Calculated properties

- Cu on B in LEV-type silica with 4 Ge: PBE-D4 N2 binding strength 85.0 kJ/mol, CO2 binding strength 41.0 kJ/mol, density ρ 1.95 g cm⁻³, largest free sphere diameter 2.7 Å